Calculated properties

TiWMoCo (Imm2), +1% uniaxial strain along [010] by EAM (force field) -> mean atomic volume 15.4 Å³ per atom
ordered Ge0.875Si0.125 (P-4m2, No. 115), (001) biaxial strain, ε = -2.4% by MACE-MPA-0 (machine-learned potential) -> mean atomic volume 22.3 Å³ per atom
Ba2Cu4Sn2SeS5Te2 (P1) by PET-OMat-S+D3(BJ) (machine-learned potential) -> mean atomic volume 25.1 Å³ per atom
Mg4IrPtAl2 (P-6m2, No. 187), (0001) biaxial strain, ε = -1% by GGA-PBEsol -> mean atomic volume 17.2 Å³ per atom
Ba2IrCuAl4 (Amm2, No. 38), (100) biaxial strain, ε = +1.2% by PET-OMat-S (machine-learned potential) -> mean atomic volume 24.4 Å³ per atom
Ti5Mo3 (P4/mmm, No. 123), under uniaxial strain of -1.5% in the [001] direction by SevenNet-0 (machine-learned potential) -> mean atomic volume 16.0 Å³ per atom
Y3Ga7 (Cmmm, No. 65) by GGA-PBEsol -> mean atomic volume 19.5 Å³ per atom
NaLu2NbO6 (R3, No. 146), R3-type order, 25% pairs of dissimilar atoms by HSE -> mean atomic volume 13.0 Å³ per atom